Computed values

r2SCAN+rVV10 gives CuMoO4 in C2/c a D_calc of 5.343 g/cm³, a mean nearest-neighbor separation of 1.823 angstrom, a lattice parameter along the a axis of 6.476 angstrom, a length of lattice vector b of 12.37 angstrom, a unit cell dimension c of 4.727 angstrom and a lattice angle β of the conventional cell of 132.8 deg.
HSE gives boron antimonide in P42/mnm, no. 136 a D_calc of 5.838 g/cm³, a mean nearest-neighbor separation of 2.245 angstrom, a lattice parameter along the a axis of 6.393 angstrom, a unit cell dimension c of 3.690 angstrom and an average of the 4 shortest interatomic distances from the Sb site of 2.269 angstrom.
GGA-PBEsol predicts that PtNi4 in I4/mmm has a D_calc of 12.46 g/cm³, a mean nearest-neighbor separation of 2.466 angstrom, a lattice parameter along the a axis of 2.591 angstrom, a unit cell dimension c of 17.05 angstrom and an average of the 12 shortest interatomic distances from the Pt site of 2.602 angstrom.
r²SCAN predicts that Mg4Au8Al3Si in Pm-3m, no. 221 has a D_calc of 11.09 g/cm³, a mean nearest-neighbor separation of 2.773 angstrom, a lattice parameter along the a axis of 6.438 angstrom and an average of the 14 shortest interatomic distances from the Au site of 2.973 angstrom.
GGA-PBEsol predicts that Cu2CoGaSe4 in I-42m has a D_calc of 5.798 g/cm³, a mean nearest-neighbor separation of 2.340 angstrom, a lattice parameter along the a axis of 5.467 angstrom, a unit cell dimension c of 10.95 angstrom and an average of the 4 shortest interatomic distances from the Co site of 2.311 angstrom.
GGA-PBEsol predicts that ScPdGa in P-6m2, no. 187 has a D_calc of 7.240 g/cm³, a mean nearest-neighbor separation of 2.659 angstrom, a lattice parameter along the a axis of 4.353 angstrom, a unit cell dimension c of 3.090 angstrom and a minimum nearest-neighbour distance for Pd of 2.513 angstrom.
GGA-PBEsol gives Fe4Ni8In3Ga in Pm-3m a D_calc of 9.156 g/cm³, a mean nearest-neighbor separation of 2.476 angstrom, a lattice parameter along the a axis of 5.856 angstrom and an average of the 14 shortest interatomic distances from the Ni site of 2.705 angstrom.
HSE predicts that LiAuCl2 in R-3m, no. 166 has a D_calc of 5.064 g/cm³, a mean nearest-neighbor separation of 2.354 angstrom, a lattice parameter along the a axis of 3.794 angstrom, a unit cell dimension c of 21.68 angstrom and an average distance from the Cl site to its first coordination shell of 2.285 angstrom.
HSE gives Cu2ZnSiSSe3 in Cm, no. 8 (Cm order with 50% unlike pairs) a D_calc of 4.910 g/cm³, a mean nearest-neighbor separation of 2.275 angstrom, a lattice parameter along the a axis of 10.81 angstrom, a length of lattice vector b of 7.848 angstrom, a unit cell dimension c of 7.806 angstrom and a lattice angle β of the conventional cell of 90.51 deg.
r²SCAN predicts that CoCrH6 in R-3, no. 148 has a D_calc of 3.796 g/cm³, a mean nearest-neighbor separation of 1.555 angstrom, a lattice parameter along the a axis of 4.073 angstrom, a unit cell dimension c of 10.68 angstrom and an average of the 2 shortest interatomic distances from the H site of 1.643 angstrom.
GGA-PBEsol predicts that Re13Fe3 in Amm2, no. 38 has a D_calc of 19.39 g/cm³, a mean nearest-neighbor separation of 2.630 angstrom, a lattice parameter along the a axis of 7.618 angstrom, a length of lattice vector b of 7.618 angstrom, a unit cell dimension c of 7.641 angstrom and an average of the 12 shortest interatomic distances from the Re site of 2.703 angstrom.
HSE06+D3 gives elemental chlorine in Fmmm, no. 69 a D_calc of 1.732 g/cm³, a mean nearest-neighbor separation of 1.968 angstrom, a lattice parameter along the a axis of 4.268 angstrom, a length of lattice vector b of 6.848 angstrom, a unit cell dimension c of 9.303 angstrom and an average distance from the Cl site to its first coordination shell of 1.968 angstrom. As measured, Cl2 (orthorhombic, Cmce) has a density of 2.03 g/cm³.
GGA-PBEsol predicts that Sc3Ti3P2As3Sb in Cm, no. 8 has a D_calc of 5.202 g/cm³, a mean nearest-neighbor separation of 2.530 angstrom, a lattice parameter along the a axis of 16.16 angstrom, a length of lattice vector b of 3.678 angstrom, a unit cell dimension c of 7.557 angstrom and a lattice angle β of the conventional cell of 102.5 deg.
r²SCAN gives V7Cu in I4/mmm, no. 139 a D_calc of 6.686 g/cm³, a mean nearest-neighbor separation of 2.533 angstrom, a lattice parameter along the a axis of 4.174 angstrom, a unit cell dimension c of 11.98 angstrom and an average of the 8 shortest interatomic distances from the Cu site of 2.585 angstrom.
r²SCAN predicts that CrCdO2 in R-3m has a D_calc of 6.388 g/cm³, a mean nearest-neighbor separation of 2.076 angstrom, a lattice parameter along the a axis of 2.953 angstrom, a unit cell dimension c of 20.27 angstrom and an average of the 2 shortest interatomic distances from the Cd site of 2.389 angstrom.
HSE gives K3Tl2AuO2Te in P-4m2 a D_calc of 5.480 g/cm³, a mean nearest-neighbor separation of 2.556 angstrom, a lattice parameter along the a axis of 5.399 angstrom, a unit cell dimension c of 9.175 angstrom and an average of the 2 shortest interatomic distances from the Tl site of 2.708 angstrom.
GGA-PBEsol gives Ti5W4 in P-3m1 a D_calc of 11.41 g/cm³, a mean nearest-neighbor separation of 2.603 angstrom, a lattice parameter along the a axis of 4.506 angstrom, a unit cell dimension c of 8.070 angstrom and an average of the 8 shortest interatomic distances from the Ti site of 2.759 angstrom.
r²SCAN gives ordered Hg0.5Mg0.5S0.25Te0.75 in Pmmm, no. 47 a D_calc of 6.981 g/cm³, a mean nearest-neighbor separation of 2.835 angstrom, a lattice parameter along the a axis of 4.079 angstrom, a length of lattice vector b of 6.030 angstrom, a unit cell dimension c of 8.362 angstrom and an average of the 6 shortest interatomic distances from the Mg site of 2.961 angstrom.
r²SCAN gives In3Ga4N6As in Cm, no. 8 a D_calc of 6.387 g/cm³, a mean nearest-neighbor separation of 2.024 angstrom, a lattice parameter along the a axis of 15.11 angstrom, a length of lattice vector b of 3.422 angstrom, a unit cell dimension c of 8.480 angstrom and a lattice angle β of the conventional cell of 111.9 deg.
GGA-PBEsol predicts that SrRhBr6 in R-3m, no. 166 has a D_calc of 4.256 g/cm³, a mean nearest-neighbor separation of 2.538 angstrom, a lattice parameter along the a axis of 11.03 angstrom, a unit cell dimension c of 7.438 angstrom and an average distance from the Br site to its first coordination shell of 2.463 angstrom.
r²SCAN predicts that Sc2RhCoGa4 in Amm2 has a D_calc of 6.907 g/cm³, a mean nearest-neighbor separation of 2.513 angstrom, a lattice parameter along the a axis of 6.554 angstrom, a length of lattice vector b of 4.088 angstrom, a unit cell dimension c of 9.523 angstrom and an average of the 9 shortest interatomic distances from the Rh site of 2.633 angstrom.
r2SCAN+D3(BJ) gives HgGaSSe in P63mc, no. 186 a D_calc of 6.697 g/cm³, a mean nearest-neighbor separation of 2.483 angstrom, a lattice parameter along the a axis of 3.516 angstrom, a unit cell dimension c of 17.66 angstrom and an average of the 4 shortest interatomic distances from the Hg site of 2.743 angstrom.
r²SCAN gives ZrTiV3Ni in R3m, no. 160 a D_calc of 6.476 g/cm³, a mean nearest-neighbor separation of 2.626 angstrom, a lattice parameter along the a axis of 4.953 angstrom, a unit cell dimension c of 12.69 angstrom and an average of the 6 shortest interatomic distances from the Ni site of 2.553 angstrom.
r²SCAN predicts that GaAlAs2 in Pmm2 has a D_calc of 4.484 g/cm³, a mean nearest-neighbor separation of 2.455 angstrom, a lattice parameter along the a axis of 4.014 angstrom, a length of lattice vector b of 4.014 angstrom, a unit cell dimension c of 17.00 angstrom and an average of the 4 shortest interatomic distances from the As site of 2.457 angstrom.